We ran r2SCAN on MnIr3Al4 (space group Pmmm) and found that its transport spin polarization (negative if minority spins dominate) is -6 %, its smallest principal plasma frequency is 3.30 eV, its maximum directional plasma frequency ω$_{p}$,max is 5.13 eV, its ρ$_{0λ}$ is 16.5 10⁻¹⁶ Ω m², its ρ × λ (best axis) is 11.3 10⁻¹⁶ Ω m² and its ρλ along the worst axis is 26.7 10⁻¹⁶ Ω m².
When φ-Mn$_{3}$Al$_{10}$ is calculated with r2SCAN, the transport spin polarization (negative if minority spins dominate) is 0.00 %, the smallest principal plasma frequency is 1.98 eV, the maximum directional plasma frequency ω$_{p}$,max is 2.23 eV, the ρ$_{0λ}$ is 33.5 10⁻¹⁶ Ω m², the ρ × λ (best axis) is 30.8 10⁻¹⁶ Ω m² and the ρλ along the worst axis is 40.6 10⁻¹⁶ Ω m².
We ran r2SCAN on Ca2Rh12Sb7 (space group P-6) and found that its transport spin polarization (negative if minority spins dominate) is 0.00 %, its smallest principal plasma frequency is 1.69 eV, its maximum directional plasma frequency ω$_{p}$,max is 1.95 eV, its ρ$_{0λ}$ is 32.2 10⁻¹⁶ Ω m², its ρ × λ (best axis) is 29.1 10⁻¹⁶ Ω m² and its ρλ along the worst axis is 34.0 10⁻¹⁶ Ω m².
When U$_{2}$ScNi$_{9}$ (space group R3m, rhombohedral) is calculated with r2SCAN, the transport spin polarization (negative if minority spins dominate) is -44 %, the smallest principal plasma frequency is 1.62 eV, the maximum directional plasma frequency ω$_{p}$,max is 2.18 eV, the ρ$_{0λ}$ is 27.5 10⁻¹⁶ Ω m², the ρ × λ (best axis) is 22.1 10⁻¹⁶ Ω m² and the ρλ along the worst axis is 31.4 10⁻¹⁶ Ω m².
When VNi4Zn3 (space group I4/mmm) is calculated with r2SCAN, the transport spin polarization (negative if minority spins dominate) is 8 %, the smallest principal plasma frequency is 3.09 eV, the maximum directional plasma frequency ω$_{p}$,max is 4.00 eV, the ρ$_{0λ}$ is 13.8 10⁻¹⁶ Ω m², the ρ × λ (best axis) is 10.2 10⁻¹⁶ Ω m² and the ρλ along the worst axis is 16.7 10⁻¹⁶ Ω m².
We ran r2SCAN on Er$_{2}$PdAl$_{3}$ (space group P6$_{3}$/mmc, hexagonal) and found that its transport spin polarization (negative if minority spins dominate) is 0.00 %, its smallest principal plasma frequency is 3.33 eV, its maximum directional plasma frequency ω$_{p}$,max is 4.03 eV, its ρ$_{0λ}$ is 15.8 10⁻¹⁶ Ω m², its ρ × λ (best axis) is 12.5 10⁻¹⁶ Ω m² and its ρλ along the worst axis is 18.1 10⁻¹⁶ Ω m².
When PrNiGe (space group Pnma, orthorhombic) is calculated with r2SCAN, the transport spin polarization (negative if minority spins dominate) is 0.00 %, the smallest principal plasma frequency is 2.50 eV, the maximum directional plasma frequency ω$_{p}$,max is 3.21 eV, the ρ$_{0λ}$ is 17.3 10⁻¹⁶ Ω m², the ρ × λ (best axis) is 12.4 10⁻¹⁶ Ω m² and the ρλ along the worst axis is 22.3 10⁻¹⁶ Ω m².
We ran r2SCAN on BaCo$_{2}$Si$_{2}$ (space group I4/mmm, tetragonal) and found that its transport spin polarization (negative if minority spins dominate) is 0.00 %, its smallest principal plasma frequency is 2.70 eV, its maximum directional plasma frequency ω$_{p}$,max is 3.58 eV, its ρ$_{0λ}$ is 26.2 10⁻¹⁶ Ω m², its ρ × λ (best axis) is 20.4 10⁻¹⁶ Ω m² and its ρλ along the worst axis is 30.4 10⁻¹⁶ Ω m².
When USc$_{2}$Ni$_{9}$ (space group R$\bar{3}$m, rhombohedral) is calculated with r2SCAN, the transport spin polarization (negative if minority spins dominate) is -18 %, the smallest principal plasma frequency is 2.32 eV, the maximum directional plasma frequency ω$_{p}$,max is 2.37 eV, the ρ$_{0λ}$ is 18.9 10⁻¹⁶ Ω m², the ρ × λ (best axis) is 18.3 10⁻¹⁶ Ω m² and the ρλ along the worst axis is 20.3 10⁻¹⁶ Ω m².
When Ho$_{2}$Rh$_{3}$Ga (space group R$\bar{3}$m, rhombohedral) is calculated with r2SCAN, the transport spin polarization (negative if minority spins dominate) is 0.00 %, the smallest principal plasma frequency is 3.26 eV, the maximum directional plasma frequency ω$_{p}$,max is 4.90 eV, the ρ$_{0λ}$ is 16.8 10⁻¹⁶ Ω m², the ρ × λ (best axis) is 11.5 10⁻¹⁶ Ω m² and the ρλ along the worst axis is 21.8 10⁻¹⁶ Ω m².
We ran r2SCAN on Co$_{5}$Al$_{3}$ (space group Cmmm, orthorhombic) and found that its transport spin polarization (negative if minority spins dominate) is 99 %, its smallest principal plasma frequency is 4.34 eV, its maximum directional plasma frequency ω$_{p}$,max is 4.97 eV, its ρ$_{0λ}$ is 16.1 10⁻¹⁶ Ω m², its ρ × λ (best axis) is 14.8 10⁻¹⁶ Ω m² and its ρλ along the worst axis is 18.3 10⁻¹⁶ Ω m².
We ran r2SCAN on Ca5Al5Sn (space group P-6m2) and found that its transport spin polarization (negative if minority spins dominate) is 0.00 %, its smallest principal plasma frequency is 2.58 eV, its maximum directional plasma frequency ω$_{p}$,max is 2.59 eV, its ρ$_{0λ}$ is 33.1 10⁻¹⁶ Ω m², its ρ × λ (best axis) is 31.4 10⁻¹⁶ Ω m² and its ρλ along the worst axis is 37.0 10⁻¹⁶ Ω m².
When Ir4Al3Si (space group I4/mmm) is calculated with r2SCAN, the transport spin polarization (negative if minority spins dominate) is 0.00 %, the smallest principal plasma frequency is 5.25 eV, the maximum directional plasma frequency ω$_{p}$,max is 8.34 eV, the ρ$_{0λ}$ is 12.8 10⁻¹⁶ Ω m², the ρ × λ (best axis) is 7.3 10⁻¹⁶ Ω m² and the ρλ along the worst axis is 20.4 10⁻¹⁶ Ω m².
We ran r2SCAN+rVV10 on L21 Rh$_{2}$CuSn and found that its transport spin polarization (negative if minority spins dominate) is 0.00 %, its √⟨v_F²⟩ is 6.15 10⁵ m/s, its smallest principal plasma frequency is 5.18 eV, its ρ$_{0λ}$ is 13.3 10⁻¹⁶ Ω m², its ρ × λ (best axis) is 13.3 10⁻¹⁶ Ω m² and its ρλ along the worst axis is 13.3 10⁻¹⁶ Ω m².
When ZrRh$_{2}$Cu (space group P4/mmm, tetragonal) is calculated with r2SCAN, the transport spin polarization (negative if minority spins dominate) is 0.00 %, the smallest principal plasma frequency is 3.75 eV, the maximum directional plasma frequency ω$_{p}$,max is 4.61 eV, the ρ$_{0λ}$ is 11.6 10⁻¹⁶ Ω m², the ρ × λ (best axis) is 9.9 10⁻¹⁶ Ω m² and the ρλ along the worst axis is 17.7 10⁻¹⁶ Ω m².
We ran r2SCAN on Tb$_{2}$TiAl$_{9}$ (space group P4/mmm, tetragonal) and found that its transport spin polarization (negative if minority spins dominate) is 0.00 %, its smallest principal plasma frequency is 4.68 eV, its maximum directional plasma frequency ω$_{p}$,max is 4.98 eV, its ρ$_{0λ}$ is 18.0 10⁻¹⁶ Ω m², its ρ × λ (best axis) is 16.7 10⁻¹⁶ Ω m² and its ρλ along the worst axis is 21.4 10⁻¹⁶ Ω m².
When U2Al3Si (space group R-3m) is calculated with r2SCAN, the transport spin polarization (negative if minority spins dominate) is 0.00 %, the smallest principal plasma frequency is 3.05 eV, the maximum directional plasma frequency ω$_{p}$,max is 3.24 eV, the ρ$_{0λ}$ is 21.3 10⁻¹⁶ Ω m², the ρ × λ (best axis) is 19.8 10⁻¹⁶ Ω m² and the ρλ along the worst axis is 22.1 10⁻¹⁶ Ω m².
We ran r2SCAN on TiRh$_{4}$In$_{3}$ (space group Im$\bar{3}$m, cubic) and found that its transport spin polarization (negative if minority spins dominate) is 0.00 %, its smallest principal plasma frequency is 3.82 eV, its maximum directional plasma frequency ω$_{p}$,max is 3.82 eV, its ρ$_{0λ}$ is 16.3 10⁻¹⁶ Ω m², its ρ × λ (best axis) is 16.3 10⁻¹⁶ Ω m² and its ρλ along the worst axis is 16.3 10⁻¹⁶ Ω m².
We ran r2SCAN on B2 HoRh and found that its transport spin polarization (negative if minority spins dominate) is 0.00 %, its smallest principal plasma frequency is 4.60 eV, its maximum directional plasma frequency ω$_{p}$,max is 4.60 eV, its ρ$_{0λ}$ is 14.9 10⁻¹⁶ Ω m², its ρ × λ (best axis) is 14.9 10⁻¹⁶ Ω m² and its ρλ along the worst axis is 14.9 10⁻¹⁶ Ω m².
When Sc$_{4}$ZnAl$_{3}$ (space group R$\bar{3}$m, rhombohedral) is calculated with r2SCAN, the transport spin polarization (negative if minority spins dominate) is 0.00 %, the smallest principal plasma frequency is 3.42 eV, the maximum directional plasma frequency ω$_{p}$,max is 3.51 eV, the ρ$_{0λ}$ is 19.8 10⁻¹⁶ Ω m², the ρ × λ (best axis) is 19.4 10⁻¹⁶ Ω m² and the ρλ along the worst axis is 20.7 10⁻¹⁶ Ω m².
When YCu$_{2}$ (space group Imma, orthorhombic) is calculated with r2SCAN, the transport spin polarization (negative if minority spins dominate) is 0.00 %, the smallest principal plasma frequency is 3.47 eV, the maximum directional plasma frequency ω$_{p}$,max is 5.23 eV, the ρ$_{0λ}$ is 14.1 10⁻¹⁶ Ω m², the ρ × λ (best axis) is 10.4 10⁻¹⁶ Ω m² and the ρλ along the worst axis is 19.6 10⁻¹⁶ Ω m².
When Dy$_{2}$NiIr (space group P2$_{1}$/m, monoclinic) is calculated with r2SCAN, the transport spin polarization (negative if minority spins dominate) is 0.00 %, the smallest principal plasma frequency is 3.09 eV, the maximum directional plasma frequency ω$_{p}$,max is 3.93 eV, the ρ$_{0λ}$ is 18.4 10⁻¹⁶ Ω m², the ρ × λ (best axis) is 16.2 10⁻¹⁶ Ω m² and the ρλ along the worst axis is 25.0 10⁻¹⁶ Ω m².
When Sc$_{3}$Ni$_{2}$ (space group R$\bar{3}$, rhombohedral) is calculated with r2SCAN, the transport spin polarization (negative if minority spins dominate) is 0.00 %, the smallest principal plasma frequency is 1.61 eV, the maximum directional plasma frequency ω$_{p}$,max is 1.98 eV, the ρ$_{0λ}$ is 22.7 10⁻¹⁶ Ω m², the ρ × λ (best axis) is 17.8 10⁻¹⁶ Ω m² and the ρλ along the worst axis is 26.3 10⁻¹⁶ Ω m².
When ScMnAl$_{4}$ (space group I4/mmm, tetragonal) is calculated with r2SCAN, the transport spin polarization (negative if minority spins dominate) is 2 %, the smallest principal plasma frequency is 2.30 eV, the maximum directional plasma frequency ω$_{p}$,max is 4.26 eV, the ρ$_{0λ}$ is 19.9 10⁻¹⁶ Ω m², the ρ × λ (best axis) is 15.6 10⁻¹⁶ Ω m² and the ρλ along the worst axis is 45.2 10⁻¹⁶ Ω m².
When SrNiAl$_{4}$ (space group Cmcm, orthorhombic) is calculated with r2SCAN, the transport spin polarization (negative if minority spins dominate) is 0.00 %, the smallest principal plasma frequency is 3.42 eV, the maximum directional plasma frequency ω$_{p}$,max is 6.08 eV, the ρ$_{0λ}$ is 16.3 10⁻¹⁶ Ω m², the ρ × λ (best axis) is 10.6 10⁻¹⁶ Ω m² and the ρλ along the worst axis is 28.3 10⁻¹⁶ Ω m².
When U2Co3Si (space group P63/mmc) is calculated with r2SCAN, the transport spin polarization (negative if minority spins dominate) is 0.00 %, the smallest principal plasma frequency is 2.25 eV, the maximum directional plasma frequency ω$_{p}$,max is 3.94 eV, the ρ$_{0λ}$ is 16.3 10⁻¹⁶ Ω m², the ρ × λ (best axis) is 10.9 10⁻¹⁶ Ω m² and the ρλ along the worst axis is 21.8 10⁻¹⁶ Ω m².
We ran r2SCAN on La3Co2Al3 (space group C2/m) and found that its transport spin polarization (negative if minority spins dominate) is 0.00 %, its smallest principal plasma frequency is 1.86 eV, its maximum directional plasma frequency ω$_{p}$,max is 2.70 eV, its ρ$_{0λ}$ is 28.7 10⁻¹⁶ Ω m², its ρ × λ (best axis) is 22.3 10⁻¹⁶ Ω m² and its ρλ along the worst axis is 43.4 10⁻¹⁶ Ω m².
When Hf$_{2}$PtCu (space group P2$_{1}$/m, monoclinic) is calculated with r2SCAN, the transport spin polarization (negative if minority spins dominate) is 0.00 %, the smallest principal plasma frequency is 2.56 eV, the maximum directional plasma frequency ω$_{p}$,max is 3.49 eV, the ρ$_{0λ}$ is 19.2 10⁻¹⁶ Ω m², the ρ × λ (best axis) is 15.8 10⁻¹⁶ Ω m² and the ρλ along the worst axis is 23.6 10⁻¹⁶ Ω m².
When LaAl$_{5}$ (space group P6/mmm, hexagonal) is calculated with r2SCAN, the transport spin polarization (negative if minority spins dominate) is 0.00 %, the smallest principal plasma frequency is 5.67 eV, the maximum directional plasma frequency ω$_{p}$,max is 6.28 eV, the ρ$_{0λ}$ is 11.3 10⁻¹⁶ Ω m², the ρ × λ (best axis) is 9.9 10⁻¹⁶ Ω m² and the ρλ along the worst axis is 12.1 10⁻¹⁶ Ω m².
When TiMnIr$_{2}$ (space group P4/mmm, tetragonal) is calculated with r2SCAN, the transport spin polarization (negative if minority spins dominate) is 0.00 %, the smallest principal plasma frequency is 3.46 eV, the maximum directional plasma frequency ω$_{p}$,max is 4.92 eV, the ρ$_{0λ}$ is 17.4 10⁻¹⁶ Ω m², the ρ × λ (best axis) is 11.8 10⁻¹⁶ Ω m² and the ρλ along the worst axis is 23.0 10⁻¹⁶ Ω m².
When ScWSi (space group P$\bar{6}$2m, hexagonal) is calculated with r2SCAN, the transport spin polarization (negative if minority spins dominate) is 19 %, the smallest principal plasma frequency is 2.37 eV, the maximum directional plasma frequency ω$_{p}$,max is 2.75 eV, the ρ$_{0λ}$ is 20.2 10⁻¹⁶ Ω m², the ρ × λ (best axis) is 16.6 10⁻¹⁶ Ω m² and the ρλ along the worst axis is 22.5 10⁻¹⁶ Ω m².
We ran r2SCAN on Er2Rh12Ge7 (space group P-6) and found that its transport spin polarization (negative if minority spins dominate) is 0.00 %, its smallest principal plasma frequency is 1.55 eV, its maximum directional plasma frequency ω$_{p}$,max is 2.89 eV, its ρ$_{0λ}$ is 35.2 10⁻¹⁶ Ω m², its ρ × λ (best axis) is 20.1 10⁻¹⁶ Ω m² and its ρλ along the worst axis is 56.1 10⁻¹⁶ Ω m².